crystal & symmetry & system & theory & ground-state Bader charge of N [e] & defect-induced change in the Bader charge on nitrogen [e] \\
\hline
hexagonal boron nitride & - & hydrogen–boron defect pair (H$_\text{i}$–B$_\text{N}$), at the measured lattice, charge +1, atom: N with 3 B at 1.40 to 1.48 Å, 2.2 Å from the defect & r2SCAN & -2.18 & 0.04 \\
wurtzite gallium(III) nitride & P6$_{3}$mc & tin–boron defect pair (Sn$_\text{Ga}$–B$_\text{Ga}$), charge +1, atom: N with 1 B at 1.69 Å, 2 Ga at 2.02 to 2.03 Å and 1 Sn at 2.08 Å, 1.7 Å from the defect & r2SCAN & -1.68 & -0.07 \\